Calculated properties

According to PBEsol on HSE06 geometries, a pair made of scandium on the hafnium site and lanthanum on the hafnium site in HfZrO<sub>4</sub> (Pc) (polar orthorhombic phase, alternating Hf/Zr (001) layers, charge state -1, S = 1/2, approximately C1 symmetry) (remark: this charge is never the stable one) has a net spin on all the Hf atoms of 0.00 electrons, a net spin on all the La atoms of 0.04 electrons, a net spin on all the O atoms of 0.98 electrons, a net spin on all the Sc atoms of -0.01 electrons and a net spin on all the Zr atoms of 0.00 electrons.
At the DFT (r2SCAN) level, an O atom (neighbours Ga at 1.83 Å (which has 4 O), Ga at 1.84 Å (4 O), In at 2.33 Å (4 O); 3.62 Å from the defect) at an O vacancy (charge 0; the missing O was bonded to 1 In, 1 Ga and 1 Zn; nearest metals Zn at 1.5 Å, In at 1.6 Å, Ga at 2.6 Å, Ga at 3.3 Å and In at 3.7 Å) in amorphous InGaZnO<sub>4</sub> cooled from the melt at 3 K/ps (remark: not checked against measurements; a learned potential made the glass; with the core hole its sign may differ) shows an initial-state O 1s binding-energy shift (relative to its element's mean in the defect-free film) of 0.07 eV and an initial-state O 1s binding-energy shift (relative to the same atom without the defect) of -0.43 eV.
According to PBEsol ΔSCF on r2SCAN+rVV10 geometries, a Br atom (bonded to Si, and to Ru of the surface; one of 3 alike) of intact adsorbed SiBr4 on uncovered (0001) face of ruthenium (surface concentration Γ = 0.99 nm⁻²) (remark: not checked against measurements; at best metastable, as a reacted form is lower) has a core-level Br 3d5/2 binding-energy shift (relative to Br bonded to Si in gaseous SiBr4, after adding the adsorbate-free surface's work function) of -1.25 eV.
According to harmonic transition-state theory on optB88-vdW//rev-vdW-DF2, the reaction star-C4* → CCC* + C* on Al/Co-terminated CoAl(110) (star-C4: three bare carbon atoms around a fourth) (remark: the same calculation in rev-vdW-DF2 missed its lab check on barriers; the program warned about an electronic state) has a log10 of the backward rate constant in s⁻¹ (300 °C, per site at unit coverages) of -4.5.
According to PBE0-D3(BJ)//ωB97X-D3(BJ), the gas-phase dissociative ionization e⁻ + ScCl3(thf) → ScCl2(thf) + Cl⁺ + 2 e⁻ (thf: tetrahydrofuran) (remark: not checked against measurements) has a thermochemical threshold energy at 0 K of 18.18 eV.
According to PBEsol on rescaled r2SCAN geometries, a free-standing 1.1 nm thick (100) film of CoSi (P2<sub>1</sub>3) (film of 20 atomic layers, two mixed Co/Si surfaces cut 0.87 Å above the underlying Co/Si layer, top surface covered with an ordered chlorine adlayer of 5.2 atoms nm⁻²) (remark: not checked against measurements) has an adsorption energy per Cl atom (against ½ Cl2, negative if bound, without zero-point energy) of -1.98 eV.
According to DFT (r2SCAN), a vacancy of Te next to a vacancy of Te in ZnTe (F-43m) (in its lowest form at each charge) (remark: not checked against measurements) has a lowest principal value of the elastic dipole (positive if it expands the crystal) (charge 0) of -11.5 eV, a middle principal value of the elastic dipole (positive if it expands the crystal) (charge 0) of -7.6 eV and a highest principal value of the elastic dipole (positive if it expands the crystal) (charge 0) of -3.7 eV.
According to RPBE//r2SCAN+rVV10, the reaction H2O(g) → O(surface) + H2(g) on O/ZrN(100) with 1.2 O atoms nm⁻² adsorbed on the originally clean surface (periodic surface cell, 0.84 nm² in area) (remark: not checked against measurements; a rebuilt layer, which a real surface needn't reach) has a mean reaction energy (from zero up to this coverage) of -0.86 eV.
At the optB88-vdW//rev-vdW-DF2 level, the reaction CuCl* → Cu* + Cl* on Al-terminated θ-CuAl<sub>2</sub>(001) precovered with 5.5 Cu per nm² (slab area 1.46 × 10⁻¹⁴ cm² per cell) (remark: the same calculation in rev-vdW-DF2 missed its lab check on clean surfaces' barriers; the surface itself rearranges; an adsorbed state may be short-lived; the layer has a lower arrangement that the search missed; the layer rearranges into a lower form than its reference; a lower path, on which other bonds change too, may exist) shows a reverse activation barrier from the separately adsorbed products of 0.82 eV.
According to r2SCAN+rVV10, the etch step (*O)SiF3 + CHF3(g) → *OCHF2 + SiF4(g) (CHF3 breaking the last Si-O back bond; once the site has reacted with 2 HF) on amorphous SiO2 with 4.1 OH per nm² (at the Si that starts bonded to F at 1.56, F at 1.57, F at 1.57 and O at 1.60 Å, whose 1.60 Å bond breaks, 1.45 nm² cell) (remark: one patch of a glass that a learned potential made; one site of one small amorphous model; the surface is metastable, as it has a lower form) has a highest occupied level of the slab (before the step, relative to vacuum) of -8.19 eV, a lowest unoccupied level of the slab (before the step, relative to vacuum) of -1.76 eV, a highest occupied level of the slab (after the step, with any gaseous product gone, relative to vacuum) of -8.08 eV and a lowest unoccupied level of the slab (after the step, with any gaseous product gone, relative to vacuum) of -1.82 eV.
At the transition-state theory with Eckart tunneling on r2SCAN-D4//ωB97X-D3(BJ) level, the gas-phase ligand exchange MoHCp(CO)3 + SiH2Cl2 → MoCpCl(CO)3 + SiH3Cl (remark: not checked against measurements; part of the path wasn't followed, so the barrier may be higher) shows a log10 of the rate constant in cm³ molecule⁻¹ s⁻¹ (100 °C, high-pressure limit) of -37.8, a log10 of the rate constant in cm³ molecule⁻¹ s⁻¹ (200 °C, high-pressure limit) of -33.0, a log10 of the rate constant in cm³ molecule⁻¹ s⁻¹ (300 °C, high-pressure limit) of -29.8 and a log10 of the rate constant in cm³ molecule⁻¹ s⁻¹ (400 °C, high-pressure limit) of -27.6.
At the HSE06 on r2SCAN+rVV10 geometries level, polar orthorhombic (Pca21) HfO<sub>2</sub> with In on 6.25% of the cation sites and compensating vacancies on 1.56% of the O sites ((001) film, +2% biaxial strain, Hf<sub>30</sub>In<sub>2</sub>O<sub>63</sub> SQS cell, homogeneous polarization switching via Pbcm with O crossing the cation planes) shows a calculated band gap (at the transition state) of 4.79 eV.
According to DD-r2SCAN, carbon on the aluminum site in AlN (spin-polarized, total moment 0 μB at charge state +1 and 1 μB at charge state 0) has a mass-weighted displacement ΔQ between the charge states (+1/0) of 3.67 amu^½ Å and a largest displacement of an atom between the charge states (+1/0) of 0.61 Å.
According to DFT (r2SCAN), an In atom (bonded to 5 O at 2.07 to 2.19 Å) in amorphous In-Ga-Zn oxide (In:Ga:Zn = 2:3:1) (defect-free, quenched sample 8) (remark: such values missed their lab check, which had only other elements; a learned potential made the glass) has a quadrupole coupling C_Q of ¹¹⁵In of 184 MHz and a field-gradient asymmetry η of 0.85.
At the LAK ΔSCF on r2SCAN geometries level, an O atom (neighbours Zn at 1.94 Å (which has 5 O), In at 2.10 Å (6 O), In at 2.14 Å (6 O), In at 2.28 Å (5 O)) in amorphous In-Zn oxide (In:Zn = 1:2) (defect-free, quenched sample 5) (remark: not checked against measurements; a learned potential made the glass) shows a core-level O 1s binding-energy shift (relative to its element's mean in the defect-free film) of -0.22 eV.
According to r2SCAN+rVV10, a C atom (in C7H20NSi, which has no bond to the surface; bonded to 3 H and Si; C-Si 1.87 Å) of reacted SiMe3(NEt2) (turned into C7H20NSi (with H from the slab, with no bond to the surface)) on hydroxylated anatase TiO2(001), with 4.7 terminal OH per nm² (coverage 0.78 per nm²) (remark: the real surface's full reconstruction is left out; other products may be lower) has a bond length C-H of 1.09 Å and a height above the adsorbate-free surface's top heavy atom of 4.5 Å.
At the RPBE//rev-vdW-DF2 level, the elementary step MoO<sub>2</sub>Cl<sub>2</sub>* → MoO<sub>2</sub>Cl* + Cl* on the Si termination of tetragonal MoSi<sub>2</sub>(112) at 5.6 nm⁻² I precoverage (slab area 1.24 × 10⁻¹⁴ cm² per cell) (remark: the surface itself rearranges; the layer rearranges into a higher form than its reference, and a lower one may exist; the search may have missed a lower arrangement of the layer; only an estimate, as no saddle converged; further bonds break past the saddle; the reactant is unbound in this method, so this means little) shows an activation barrier from the adsorbed reactant of 0.50 eV.
At the rev-vdW-DF2 level, the reaction Ti(CH3CH(CH3)O)* + H* → Ti* + CH3CH(CH3)OH* on Si/Ti-terminated C54-TiSi2(131) (axes a < b < c) (remark: the saddle is only one stage's, and another may be higher; DFT didn't follow the whole path) shows a Ti-O distance in the transition state (breaking bond) of 3.15 Å, a O-H distance in the transition state (forming bond) of 0.98 Å, a magnitude of the transition state's imaginary frequency (rigid slab) of 77 cm-1, a net Bader charge on the adsorbate in the transition state of 0.90 e and a zero-point correction to the forward barrier of 0.12 eV.
According to RPBE, N diffusion along the coincidence interface of Ru(0001) with N-terminated WC-type TaN(0001) (lattices matched 16:13 by surface cells, in-plane rotation 13.9°, TaN lattice strained to fit by 2.2% and 2.2%) (remark: the same calculation in r2SCAN missed its lab check; an idealized interface; some host atoms leave their sites in the lowest form) has an activation energy including any defect formation (along [2-1-10]) of 1.47 eV, an activation energy including any defect formation (along [01-10]) of 1.47 eV, an activation energy in the easiest direction minus the bulk's of 0.59 eV and an activation energy in the easiest direction minus the bulk's, plus the segregation energy of -0.25 eV.
At the optB86b-vdW on r2SCAN geometries level, vacancy-mediated migration of gallium in TiSi (Pnma) (on the Si site, paired with a V_Si, axes b < c < a) (remark: not checked against measurements) shows a solute-vacancy binding energy (positive if they attract) of -0.02 eV.
According to HSE06 ΔSCF on r2SCAN geometries, an amorphous oxide with a metal composition of In:Ga:Zn = 3:2:1 (quenched sample no. 4, free of defects) (remark: such values missed their lab check; a learned potential made the glass) has a change in the mean binding-energy difference O 1s less In 3d (relative to crystalline In2O3) of 0.09 eV, a change in the mean binding-energy difference O 1s less Ga 2p (relative to crystalline β-Ga2O3) of -0.41 eV and a change in the mean binding-energy difference O 1s less Zn 2p (relative to crystalline ZnO) of -0.34 eV.
At the DFT (r2SCAN) level, GaSb (F-43m) with Ge on 1.56% of the Ga sites (2.7×10²⁰ cm⁻³) (periodic array of neutral dopants, at the undoped r2SCAN+rVV10 lattice, no spin-orbit coupling) (remark: not checked against measurements) shows a Fermi level above the conduction band edge (undoped host with as many electrons in rigid bands) of 0.424 eV and a density of states at the Fermi level (undoped host with as many electrons in rigid bands) of 1.9e+21 per eV per cm³.
According to hybrid DFT (HSE06), a pair made of zirconium on the aluminum site and carbon on the oxygen site in α-Al<sub>2</sub>O<sub>3</sub> (minimum-energy configuration at every charge state) (remark: not checked against measurements) has a lowest principal value of the elastic dipole (positive if it expands the crystal) (charge -1, Fermi level at the valence band top) of 18.5 eV, a middle principal value of the elastic dipole (positive if it expands the crystal) (charge -1, Fermi level at the valence band top) of 32.2 eV and a highest principal value of the elastic dipole (positive if it expands the crystal) (charge -1, Fermi level at the valence band top) of 35.0 eV.
At the LAK on r2SCAN geometries level, an In atom (bonded to 6 O; 3.76 Å from the defect) (the higher in coupling of 2 such) at an O vacancy holding two H (charge 0; as two H on metals; the missing O was bonded to 4 In; nearest metals In at 2.1 Å, In at 2.2 Å, In at 2.4 Å, In at 2.6 Å and In at 3.8 Å) in amorphous oxide with a metal composition of In:Ga:Zn = 3:1:1 (remark: such values missed their lab check, which had only other elements; a learned potential made the glass; the structure isn't a minimum in HSE06) shows a quadrupole coupling C_Q of ¹¹⁵In of 221 MHz.